We ran LDA on ordered Ga0.5In0.5As [R-3m, rhombohedral] and found that its density of states within about 0.2 eV of the Fermi level is 0.525 states/eV per atom and its mean Fermi velocity is 8.250 10⁵ m/s. When Cu2InGaTe4 [I-42m, tetragonal] (biaxial ε∥ = +0.5%, (001) plane) is calculated with r²SCAN, the volume is 28.9 Å³ per atom. We ran HISS on Fe2Pd [Cmmm, orthorhombic] (remark: doubtful: the run may have ended in a false, metastable or unconverged electronic or spin state) and found that its lowest optical phonon at the zone centre (negative if imaginary) is -427.9 cm⁻¹. When Ti4GeC2P [P-6m2, hexagonal] is calculated with PET-OMAD-S (machine-learned potential), the lowest optical phonon at the zone centre (negative if imaginary) is 114.7 cm⁻¹. When L12-ordered Au3Cu (sheared by +2.4% between the [110] and [001] axes) is calculated with HSE06, the energy relative to the unstrained cell is 0.732 meV/atom and the shear stress is 0.791 GPa. When Cu2InAlSe4 [I-4, tetragonal] (biaxial ε∥ = +1.5%, (001) plane) is calculated with PBEsol (remark: without LO-TO splitting), the highest zone-center phonon frequency is 335 cm⁻¹. When AgInSeS [I212121, orthorhombic] is calculated with LDA, the volume is 24.9 Å³ per atom. We ran r²SCAN on Al3Ru2 [P-3m1, trigonal] (keeping the Al3Ni2 lattice) and found that its mean distance to the nearest neighbour is 2.385 Å and its mean distance from the Ru site to its 11 nearest neighbours is 2.549 Å.